Simulation summary

| Compound | Space group | Functional | Formation energy [eV atom⁻¹] |
|---|---|---|---|
| orthorhombic TiVO4 | Pmc21 | HSE06 hybrid DFT | -2.91 |